Simulation summary

wurtzite GaN [P63mc], Cd on Ga's site next to Cd on Ga's site, charge +1, spin 3/2, about C1 symmetry, nucleus: Ga with 4 N at 1.94 to 1.95 Å, 3.85 Å from the atom with the most spin, mean of 2 alike by r²SCAN on HSE06 geometries (remark: the isotropic part lacks core polarization; in a test radical the isotropic part was over 25% off the all-electron value) → ⁶⁹Ga isotropic hyperfine coupling -23.2 MHz, ⁶⁹Ga anisotropic hyperfine parameter b (A∥ = a + 2b) 0.40 MHz